First-principles data

| formula | system | theory | remark | maximum Gibbs energy rise from the reactants or any minimum to a later transition state at 25 °C [kJ/mol] | log10 of the Eyring rate constant per bond (s⁻¹) at 25 °C and 1 M etchant |
|---|---|---|---|---|---|
| the aqueous cleavage of the Si-N bond of Si(NHSiH3)(OSiH3)(OH)-NHSiH3 (a cluster model of silicon oxynitride) by HF2⁻ | 3 further explicit waters, etchant at 1 mol/L, associative path | ωB97M-V/C-PCM//B3LYP-D4 | this method missed its lab check; ωB97M-V's Si-N barriers are far below those from measured etch rates | 50.3 | 4.0 |
| the aqueous oxidation of the Si-Si bond of SiH-Si at a corner of a ten-atom cage cut from silicon and capped with H, as on a (111) face (a cluster model of silicon) by HO2⁻ | 3 further explicit waters, etchant at 1 mol/L, multistep oxidation | PBE0-D3(BJ)/SMD//B3LYP-D4 | this method missed its lab check | 40.5 | 5.7 |